Mg4As2Te (P4/mmm) | PBEsol | V/N 24.7 Å3/atom
PtGeSi (P-62m), at 3 GPa | PBEsol | V/N 15.3 Å3/atom
PtPdSi2 (Pmc21), +2% uniaxial strain along [001] | r2SCAN | V/N 15.1 Å3/atom
In2GaAlAs4 (Pmm2), biaxially strained by -0.8% in the (100) plane | PBEsol | V/N 25.1 Å3/atom